Computed values

PET-MAD, anharmonic (SCPH), on a structure that the potential relaxed and DFT didn't gives Mg2RhH6 (Fm-3m) (temperature: 50) a lowest static frequency in the superlattice at 50 K by SCPH in a learned potential of 77 cm⁻¹, a static frequency of the softest mode that doubles the cell at 50 K by SCPH in a learned potential of 93 cm⁻¹, a static frequency of the lowest optical mode at Γ at 50 K by SCPH in a learned potential of 142 cm⁻¹, an anharmonicity σ at 50 K by SCPH in a learned potential of 0.39, a volume at 50 K by SCPH in a learned potential of 8.60 Å³ per atom and a vibrational free energy at 50 K by SCPH in a learned potential of 133.9 meV per atom.